Calculated properties

PBE gives YAu3 (Pm-3m) a volume of 20.7 Å³ per atom. r²SCAN+rVV10 gives LaTl$_9$Te$_6$ (I4/m) a volume of 33.1 Å³ per atom. r²SCAN gives UCuN$_2$ (R$\bar{3}$m) a volume of 15.4 Å³ per atom. r²SCAN gives Ni2Al2Si3 (I4/mmm) a volume of 14.2 Å³ per atom.